DFT results

Crystal  Space group  Method  Result
BaAuSn2  Cmcm, No. 63  r²SCAN  ħω_p (intraband, unscreened) 3.92 eV; minimum principal-axis bare plasma energy ħω_p,min 2.34 eV; lowest volume plasmon energy Ep 10.84 eV; αs (opaque sample) 48 %; luminous transmittance T_lum for a 10 nm thin film 22 %; width of the photon-energy range with hyperbolic dispersion 0.11 eV
Ca3Y3Si4  Amm2, No. 38  r²SCAN  number of electrons outside the atoms per formula unit 0.51
Sr4CrRe2O12  R-3m, No. 166  r²SCAN+U  net magnetization 0.11 μB/atom
CrPt8  I4/mmm  r²SCAN  ħω_p (intraband, unscreened) 6.47 eV; negative of the ratio of the real to the imaginary part of the permittivity at 633 nm 0.72; αs (opaque sample) 24 %; luminous transmittance T_lum for a 10 nm thin film 17 %; width of the photon-energy range with hyperbolic dispersion 0.00 eV; average imaginary part of the interband relative permittivity (800–2500 nm) 55
SrPd4Ga6  P-6m2, No. 187  r²SCAN  volume-specific absorption cross-section σ_abs/V of a small sphere in H₂O (400–700 nm) 22 μm²/μm³; volume-specific absorption cross-section σ_abs/V of a small sphere in H₂O (700–1350 nm) 3.2 μm²/μm³
La3GaN  Imma, No. 74  r²SCAN+rVV10  volume-specific absorption cross-section σ_abs/V of a small sphere in H₂O (400–700 nm) 22 μm²/μm³; volume-specific absorption cross-section σ_abs/V of a small sphere in H₂O (700–1350 nm) 4.4 μm²/μm³
LiBiCu2O4  P4/nmm, No. 129  r²SCAN+U  Bi quadrupolar coupling magnitude 513 MHz; Bi NQR frequency ν_NQR (highest line) 85.4 MHz; main component Vzz of the EFG tensor at Cu -4.91 ×10²¹ V/m²; ηQ(Cu) 0.33; Cu quadrupolar coupling magnitude 26.1 MHz; Cu NQR frequency ν_NQR (highest line) 13.3 MHz
rock-salt HgSe  Fm-3m, No. 225  r²SCAN  volume-specific absorption cross-section σ_abs/V of a small sphere in H₂O (400–700 nm) 7.0 μm²/μm³; volume-specific absorption cross-section σ_abs/V of a small sphere in H₂O (700–1350 nm) 12 μm²/μm³
CrNbO4  C2/m, No. 12  r²SCAN+U  effective hole mass parallel to b 0.68 m₀; effective mass of holes in the a direction 2.4 m₀
RbK2P  Fm-3m, No. 225  HSE06  theoretical bandgap energy 1.81 eV
Dy4Ni13C4  Cmmm, No. 65  r²SCAN  width of the photon-energy range with hyperbolic dispersion 0.00 eV; average imaginary part of the interband relative permittivity (800–2500 nm) 38
RhPtBi4  P21/c, No. 14  r²SCAN+rVV10  CIELAB lightness L* 84; color coordinate a* -1; CIELAB yellow-blue coordinate b* 1; metric chroma C*ab 1
CaFeF4  C2/c, No. 15  r²SCAN+U shifted to the HSE06 gap  index of refraction at 589 nm almost perpendicular to the ab-plane 1.51; index of refraction along b at a wavelength of 589 nm 1.51; 589 nm refractive index along an indicatrix axis inclined at 4° to a 1.53
YI2Cl  C2/m, No. 12  r²SCAN+rVV10 shifted to the HSE06 gap  refractive index extrapolated to infinite wavelength 1.94; electronic dielectric constant 3.78; index of refraction n for 589 nm light 2.01; birefringence in the long-wavelength limit 0.095; birefringence at a wavelength of 589 nm 0.115; Abbe value 19
K4Ac3BiO8  R-3m, No. 166  r²SCAN  number of 6d electrons per actinium atom in filled states 1.1; occupied Ac 6d band center relative to the valence band maximum -1.88 eV; number of 5f electrons per actinium atom in filled states 0.5; occupied Ac 5f band center relative to the valence band maximum -1.38 eV; number of 2p electrons per oxygen atom in filled states 4.9; occupied O 2p band center relative to the valence band maximum -1.41 eV
Hf2CoNi9  P4/mmm, No. 123  r²SCAN  first-neighbor distance r(Co–Ni) 2.46 Å; NN Ni–Ni separation 2.46 Å; first-neighbor distance r(Hf–Ni) 2.58 Å
Ca3Pt8As  R3m, No. 160  r²SCAN  CIELAB lightness L* 79; color coordinate a* -2; CIELAB yellow-blue coordinate b* 1; metric chroma C*ab 3
Ca2Pd3AuAs4  P-4m2  r²SCAN  ε1 at 633 nm -6.3; ε″(633 nm) 9.0
SrNiF5  C2/c, No. 15  r²SCAN+U shifted to the HSE06 gap  index of refraction for c-polarized light (589 nm) 1.51; index of refraction along b at a wavelength of 589 nm 1.56; n(589 nm) for E ⊥ bc 1.61
KLaGeS4  P21, No. 4  r²SCAN+rVV10  single-crystal elastic constant C46 -0.5 GPa
Ru2InSi  P4/mmm  r²SCAN  volume-specific absorption cross-section σ_abs/V of a small sphere in H₂O (400–700 nm) 14 μm²/μm³; volume-specific absorption cross-section σ_abs/V of a small sphere in H₂O (700–1350 nm) 10 μm²/μm³
CaZn6Ge2  P4/mmm, No. 123  r²SCAN  450 nm reflectance 67 %; 550 nm reflectance 59 %; 633 nm reflectance 59 %; 650 nm reflectance 59 %
Sc5Sn4  P63/mcm, No. 193  r²SCAN  formation energy per atom -0.69 eV/atom
TiNbZn4  Pmmm  r²SCAN  Ti 3d projected DOS at the Fermi level (states/eV per Ti atom) 1.42; Nb 4d projected DOS at the Fermi level (states/eV per Nb atom) 1.00; Zn 3d projected DOS at the Fermi level (states/eV per Zn atom) 0.020